First-principles data

crystal & symmetry & system & functional & D_calc [g/cm3] & nearest-neighbor distance averaged over all atoms [angstrom] & shortest Au nearest-neighbour distance [angstrom] & longest Au–X distance (X = first-shell neighbor) [angstrom] & strain component in the direction normal to (001) [%] \\
\hline
cubic AuCu4Hf & F-43m & (001) in-plane biaxial strain of +2% & DFT (r2SCAN) & 12.52 & 2.563 & 2.819 & 3.006 & -1.774 \\